Computed values

We ran r2SCAN+U shifted to the HSE06 gap on IrMnLi₄O₆ (C2) and found that its refractive index at 589 nm (nearly perpendicular to the ab plane) is 2.18, its refractive index at 589 nm (at 7° from a) is 2.57 and its refractive index at 589 nm (along b) is 2.62.

We ran r2SCAN shifted to the HSE06 gap on Na₂GeTeS₄ (I-4) and found that its refractive index at 589 nm (across c) is 3.07 and its refractive index at 589 nm (along c) is 2.29.

When CsB₂F₈ (C2/m) is calculated with r2SCAN shifted to the HSE06 gap, the refractive index at 589 nm (along b) is 1.34, the refractive index at 589 nm (at 3° from a) is 1.36 and the refractive index at 589 nm (nearly perpendicular to the ab plane) is 2.08.

We ran r2SCAN shifted to the HSE06 gap on WAlYO₆ (P-31c) and found that its refractive index at 589 nm (across c) is 2.12 and its refractive index at 589 nm (along c) is 2.07.